## zirconium-alloyed rutile TiO2 containing 3 Zr in place of Ti per 8 formula units, SG Cm, 1 SQS cell, unstressed
r2SCAN+rVV10 results
remark: not checked against measurements
normalized projection of the VBM onto O atoms: 0.99
Ti contribution to the conduction band minimum: 0.90
O contribution to the conduction band minimum: 0.07